Simulation summary

We ran r2SCAN meta-GGA on BaCd11 (I41/amd) and found that its density is 8.09 g/cm³, its energy above competing phases is -10 meV/atom, its cohesive energy is 1.35 eV/atom and its states at Fermi level is 0.20 per eV per atom. When it is measured, the density is 8.15 g/cm³ (BaCd11 type, X-ray density, X-ray diffraction). When B<sub>2</sub>CaGeO<sub>6</sub> (R-3, #148) is calculated with r2SCAN meta-GGA, the density is 3.82 g/cm³, the energy above competing phases is -1 meV/atom and the cohesive energy is 6.11 eV/atom.